First-principles data

Task: estimate the ωB97M-V/SMD//B3LYP-D4 with 12 explicit outer waters result for [Zn(C5H7O2)(OH)(H2O)3](aq) (octahedral, singlet, ligand bound by 2 carbonyl O; ligand, in any protonation state: acetylacetonate).
Answer: Σq_IAO(outer H2O) -0.15 e

Q: What does ωB97M-V/SMD//B3LYP-D4 with 12 explicit outer waters give for the aqueous [Ni(C9H6NO)(H2O)4]⁺ ion (octahedral, triplet, ligand bound by 1 phenolic O and 1 ring N; ligand, in any protonation state: 8-hydroxyquinolinate)?
A: The Σq_IAO(outer H2O) is 0.24 e.

Task: estimate the ωB97M-V/SMD//B3LYP-D4 with 12 explicit outer waters result for [VO2F2]⁻(aq) (singlet, tetrahedral structure).
Answer: Σq_IAO(outer H2O) -0.25 e

Q: What does ωB97M-V/SMD//B3LYP-D4 with 12 explicit outer waters give for [PbF(OH)(H2O)2](aq) (seesaw, S = 0)?
A: The Σq_IAO(outer H2O) is -0.18 e.

Task: estimate the ωB97M-V/SMD//B3LYP-D4 with 12 explicit outer waters result for [Ge(C6H4O2)(OH)2(H2O)](aq) (trigonal bipyramidal, singlet, ligand bound by 2 phenolic O; ligand, in any protonation state: catecholate).
Answer: Σq_IAO(outer H2O) 0.08 e

Task: estimate the ωB97M-V/SMD//B3LYP-D4 with 12 explicit outer waters result for [Al(C3H5O3)(H2O)4]²⁺ in aqueous solution (octahedral, singlet, ligand bound by 1 alcohol OH and 1 carboxyl O, protonated at coordinated alcohol O; ligand, in any protonation state: L-lactate).
Answer: Σq_IAO(outer H2O) 0.77 e

Q: What does ωB97M-V/SMD//B3LYP-D4 with 12 explicit outer waters give for [Cd(NH2OH)(H2O)5]²⁺ in aqueous solution (octahedral, singlet, ligand bound by 1 amine N, protonated at O on N; ligand, in any protonation state: hydroxylamine)?
A: The Σq_IAO(outer H2O) is 0.50 e.

Q: What does ωB97M-V/SMD//B3LYP-D4 with 12 explicit outer waters give for [BF2(OH)(H2O)](aq) (singlet, tetrahedral structure)?
A: The Σq_IAO(outer H2O) is 0.22 e.

Task: estimate the ωB97M-V/SMD//B3LYP-D4 with 12 explicit outer waters result for [Zr(C2O4)(H2O)6]²⁺ in aqueous solution (dodecahedral, singlet, ligand bound by 2 carboxyl O; ligand, in any protonation state: oxalate).
Answer: Σq_IAO(outer H2O) 0.71 e

Q: What does ωB97M-V/SMD//B3LYP-D4 with 12 explicit outer waters give for [Ge(H2O)4]²⁺ in aqueous solution (seesaw, S = 0)?
A: The Σq_IAO(outer H2O) is 0.69 e.

Task: estimate the ωB97M-V/SMD//B3LYP-D4 with 12 explicit outer waters result for [Fe(NH3)2(H2O)4]²⁺ in aqueous solution (octahedral coordination, spin multiplicity 5).
Answer: Σq_IAO(outer H2O) 0.38 e

Q: What does ωB97M-V/SMD//B3LYP-D4 with 12 explicit outer waters give for [Ti(C7H4O3)(OH)2(H2O)2](aq) (octahedral, singlet, ligand bound by 1 carboxyl O and 1 phenolic O; ligand, in any protonation state: salicylate)?
A: The Σq_IAO(outer H2O) is 0.18 e.